First-principles data

Calculations on the band of the Si-O stretch of OH bonded to Si (mixed with the motion of the slab's own bonds; the lower in wavenumber of 2 such; 2 modes per cell) at the reacting site after the step O-SiMe3* + SiCl4 → O-SiCl3* + SiMe3Cl (earlier: SiMe3(NMe2) binds at O-H and loses NMe2 as HNMe2) on hydroxylated (101) face of α-cristobalite SiO₂ with 4.9 OH nm⁻² present as single silanols (1.6 nm² surface cell) with DFT (PBEsol) (remark: such values missed their lab check in r2SCAN+rVV10; the product may have lower forms) yield a harmonic wavenumber (intensity-weighted mean) of 924 cm-1.